With ωB97M-V/SMD//B3LYP-D4 with no outer waters, we obtain for aqueous [Si(C2H5O2)(OH)3] (tetrahedral, singlet, ligand bound by 1 alcohol O, protonated at alcohol O; ligand, in any protonation state: ethylene glycol) an IAO net charge q(Si) of 1.95 e, an intrinsic atomic orbital charge on the ethylene glycol ligand of -0.42 e, an average net charge per OH⁻ ligand from IAO population analysis of -0.51 e and a most positive H atomic charge (IAO) of 0.425 e.